Computed values

With DFT-PBEsol, we obtain for O5 V2 in C2/m, No. 12 (fixed Nb2O5 cell) a harmonic mean of the directional hole effective masses of 2.034 m₀. With DFT-PBEsol, we obtain for Cu4TiS4 in I-42m a harmonic mean of the directional hole effective masses of 1.273 m₀. Calculations on Br1 K1 O3 in R3m, No. 160 with PBE+D3 yield a harmonic mean of the directional hole effective masses of 2.353 m₀. Experiment gives unstrained CdTe (zincblende, F-43m) a hole mass of 0.66 m_e. With DFT-PBE, we obtain for cubic CdTe (uniaxial strain ε = +1.2% along [110]) a harmonic mean of the directional hole effective masses of 0.146 m₀, a total energy per atom referenced to zero strain of 0.544 meV/atom and an axial stress under uniaxial loading (tensile positive) of 0.454 GPa. Calculations on PbGe5C6 in P3m1 (on the lattice of PbSi5C6) with r²SCAN+D3(BJ) yield a harmonic mean of the directional hole effective masses of 0.541 m₀. Experiment gives TiO2 (anatase, I41/amd) a hole mass of 0.8 m_e. With PBE+D3(BJ)-ATM, we obtain for rutile (TiO2) a harmonic mean of the directional hole effective masses of 2.968 m₀. With PBEsol+U, we obtain for Cd1 S5 Se1 Zn5 in P3m1, No. 156 a harmonic mean of the directional hole effective masses of 0.433 m₀. Calculations on Al3 As3 In2 P2 in Imm2, No. 44 with DFT-PBEsol yield a harmonic mean of the directional hole effective masses of 0.197 m₀, a G_VRH of 35.77 GPa, a polycrystalline Young's modulus (Hill) of 91.76 GPa, a Poisson's ratio from the Hill-averaged bulk and shear moduli of 0.283 and a Vickers hardness HV from an empirical formula of 5.401 GPa. Calculations on orthorhombic ZnGeN2 (+2.4% (010) biaxial strain, out-of-plane dimension fixed) with DFT-PBE yield a harmonic mean of the directional hole effective masses of 0.408 m₀, a total energy per atom referenced to zero strain of 15.45 meV/atom and an average in-plane stress (σxx + σyy)/2 (tensile > 0) of 8.541 GPa. With DFT-PBE, we obtain for SiO2 in P1 (-1.2% biaxial strain in the (001) plane) (remark: doubtful) a harmonic mean of the directional hole effective masses of 5.006 m₀. Calculations on Hf1 Pt1 S4 in P2/m, No. 10 with rev-vdW-DF2 yield a harmonic mean of the directional hole effective masses of 0.590 m₀. Calculations on Pb5 S1 Te4 in I4/mmm, No. 139 (under 0.5 GPa) with SCAN yield a harmonic mean of the directional hole effective masses of 0.122 m₀. Calculations on Ba2 In1 Sb1 Se5 in Cmc21, No. 36 (under biaxial strain of +1.5% in the (001) plane) with DFT (LDA) yield a harmonic mean of the directional hole effective masses of 0.576 m₀, a total energy per atom referenced to zero strain of 2.439 meV/atom and an average in-plane stress (σxx + σyy)/2 (tensile > 0) of 0.926 GPa. With optB86b-vdW, we obtain for a sheet of In1 Sb1 Se3 (fixed BiSbSe3 cell) (remark: doubtful) a harmonic mean of the directional hole effective masses of 0.415 m₀. Calculations on Cd1 Mg1 S1 Se1 in P3m1, No. 156 with DFT-PBE yield a harmonic mean of the directional hole effective masses of 0.512 m₀. With DFT-PBE, we obtain for O2 Pb1 S1 Ti1 in P4mm, No. 99 (under 10 GPa) a harmonic mean of the directional hole effective masses of 0.326 m₀.